DFT results

With r²SCAN+rVV10, we obtain for Cd1 Pt4 S5 [I-4m2] a ρ of 8.95 g/cc, an energy above the convex hull of competing phases of 85 meV/atom and a cohesion energy of 4.61 eV atom⁻¹.
With r2SCAN, we obtain for Al2 C5 Hf7 [R-3m] a ρ of 10.88 g/cc, an energy above the convex hull of competing phases of 2 meV/atom, a cohesion energy of 7.34 eV atom⁻¹ and a Fermi-level density of states of 0.18 per eV per atom.
Calculations on Pt3 Sc1 [R-3m] with r2SCAN yield a ρ of 16.54 g/cc, an energy above the convex hull of competing phases of 36 meV/atom, a cohesion energy of 6.35 eV atom⁻¹ and a Fermi-level density of states of 0.82 per eV per atom.
Calculations on N1 Nd5 Se4 [C2/m] with r2SCAN yield a ρ of 7.05 g/cc, an energy above the convex hull of competing phases of 14 meV/atom and a Fermi-level density of states of 0.21 per eV per atom.
Calculations on SrHfSiO5 [C2/c] with r²SCAN+rVV10 yield a ρ of 5.88 g/cc, an energy above the convex hull of competing phases of 9 meV/atom and a cohesion energy of 6.97 eV atom⁻¹.
Calculations on Mg7Sc14Zr2Te28Se4 [Cmm2] with r²SCAN+rVV10 yield a ρ of 4.80 g/cc, an energy above the convex hull of competing phases of 35 meV/atom and a cohesion energy of 4.30 eV atom⁻¹.
With r2SCAN, we obtain for Co3SeS4 [R3m] a ρ of 4.78 g/cc, an energy above the convex hull of competing phases of 82 meV/atom, a cohesion energy of 3.96 eV atom⁻¹ and a Fermi-level density of states of 0.49 per eV per atom.
With r2SCAN, we obtain for Ga2 Ni9 Zn1 [P4/mmm] a ρ of 9.17 g/cc, an energy above the convex hull of competing phases of 9 meV/atom, a cohesion energy of 4.30 eV atom⁻¹ and a Fermi-level density of states of 0.55 per eV per atom.
With HSE06+D3, we obtain for Al7 P8 S32 Tl1 [P2] a ρ of 2.69 g/cc.
With r²SCAN+rVV10, we obtain for Al1 As3 Ga2 [I-4m2] a ρ of 4.79 g/cc and a cohesion energy of 3.66 eV atom⁻¹.
With r2SCAN, we obtain for Rh3 Ru2 [P-3m1] a ρ of 12.43 g/cc, an energy above the convex hull of competing phases of 6 meV/atom, a cohesion energy of 5.78 eV atom⁻¹ and a Fermi-level density of states of 1.00 per eV per atom.
Calculations on perovskite SrIrO3 [Pnma] with r2SCAN yield a ρ of 8.85 g/cc, an energy above the convex hull of competing phases of 51 meV/atom, a cohesion energy of 5.28 eV atom⁻¹ and a Fermi-level density of states of 0.40 per eV per atom.